Computed values

At the G0W0 from r2SCAN+U level, FeLi₄Ni₃O₁₆P₄ [Pm] (start: r²SCAN+U) shows a band gap by G0W0 from r2SCAN+U of 4.14 eV, a least direct gap within one spin by G0W0 from r2SCAN+U of 4.23 eV, a splitting of the conduction edge between the spins by G0W0 from r2SCAN+U of 0.08 eV and a splitting of the valence edge between the spins by G0W0 from r2SCAN+U of 2.02 eV.